First-principles data

Formula; Space group; System; Functional; Remark; Result
Mg5S3SeTe; Imm2; -; DFT-r2SCAN; doubtful; hole mass (harmonic mean over directions) 0.651 m_e
cubic Ba2Ta2O7; Fd-3m, cubic; -; revTPSS; -; hole mass (harmonic mean over directions) 1.083 m_e
orthorhombic Hf3SnO8; Amm2, orthorhombic; -; DFT-PBEsol; -; hole mass (harmonic mean over directions) 1.458 m_e
tetragonal ScPS4; I-4, tetragonal; -; DFT-r2SCAN; -; hole mass (harmonic mean over directions) 1.614 m_e
orthorhombic LaGaO3; Imma, orthorhombic; uniaxial strain ∥ [001]: +1.5%; DFT-PBE; doubtful; hole mass (harmonic mean over directions) 1.596 m_e
monoclinic MgCdW2O8; P2, monoclinic; -; TPSS; doubtful; hole mass (harmonic mean over directions) 2.301 m_e
rhombohedral HfZrO4; R-3m, rhombohedral; P = 4.5 GPa; DFT-r2SCAN; -; hole mass (harmonic mean over directions) 0.707 m_e
BeCd2HgSe4; Pm; -; DFT-PBE; -; "hole mass (harmonic mean over directions) 0.157 m_e; shear modulus (Hill average) 18.82 GPa; Young's modulus (Hill average) 50.00 GPa"